Calculated properties

Formula & Symmetry & System & Method & Remark & Result \\
\hline
CoGa3Ti2 & P6_3/mmc & (10-10) slab, film thickness 13.0 Å & DFT (r2SCAN) & - & surface formation energy 1.57 J/m² \\
Bi4Hf3Ti & Pmmn & - & SCAN+rVV10 & - & computed E_gap 0.00 eV \\
BRbS2 & R-3c & - & MS1 & doubtful: it includes the strain energy of another functional's geometry & ΔEf -1.00 eV atom⁻¹ \\
ScTiPd2 & P4/mmm & neutral Ti vacancy, 32-atom cell & hybrid DFT (HSE06) & - & average DOS within approximately ±0.4 eV of the Fermi level 0.671 states/eV per atom \\
CN3Ta4 & P-6m2 & (11-20) slab, film thickness 7.4 Å & vdW-DF2 & doubtful: it includes the strain energy of another functional's geometry & surface formation energy 2.61 J/m² \\
O12TaY6 & R-3 & S_O center (next to 4 Y), dopant: S, 8.33% & r²SCAN-L & - & average DOS within approximately ±0.4 eV of the Fermi level 0.179 states/eV per atom \\
Sr2Pd3ZnAl2Ga2 & I212121 & - & hybrid DFT (HSE06) & - & computed E_gap 0.00 eV \\
SrScCuTe3 & Cmcm & (110) surface, 4.0 Å film & WC & doubtful: it includes the strain energy of another functional's geometry & surface formation energy 0.65 J/m² \\
Y4Ga2O & I4/mmm & (100) surface, 11.2 Å film & DFT-LDA & - & vacuum work function 3.19 eV \\
In5P2As2Sb & Cm & neutral Sb-on-In antisite (next to 3 P and 1 Sb), 30-atom cell & DFT (r2SCAN) & - & computed max. energy gap near EF 0.351 eV; computed occupied-unoccupied gap 0.351 eV \\
Hf2InRu4Sc & P2/m & - & PET-OMat-S (machine-learned potential) & - & ΔEf -0.56 eV atom⁻¹ \\
ZrAgCu & P-6m2 & Hf substituting for Zr, 1 in 12 & SG4 & doubtful: it includes the strain energy of another functional's geometry & substitution energy E_sub 0.15 eV \\
BeI3Rb & C2/m & Te_I center (3-fold site), site fraction 1/18 & hybrid DFT (HSE06) & - & computed max. energy gap near EF 2.737 eV; computed occupied-unoccupied gap 1.659 eV; net spin magnetisation per cell 1 μ_B; largest local magnetic moment (spin contribution) 0.380 μ_B \\
RhSbZr & F-43m & Nb_Zr center, site fraction 1/8 & DFT (r2SCAN) & - & lattice parameter a 6.284 Å; doped-site bond distance d_avg, averaged over the 4 nearest neighbours 2.651 Å; ΔV/V (per-atom volumes) -0.670 % \\
Ge2Nb2Ni & C2/m & (1 0 0) slab, film thickness 8.6 Å & DFT (PBEsol) & - & vacuum work function 4.27 eV \\
Au5Cu4 & - & film, in (001) orientation,, thickness: approx. 7 Å & SOGGA & - & average DOS within approximately ±0.2 eV of the Fermi level 0.260 states/eV per atom \\